DFT results

Task: estimate the r2SCAN result for Cu₃SeF₈ (C222) (in the unit cell of Cu₃TeF₈).
Answer: net spin moment 0.08 Bohr magnetons per atom

Q: What does rev-vdW-DF2 give for the hafnium sulfide HfS₂ (Pa-3)?
A: The volume per atom is 20.4 A^3/atom.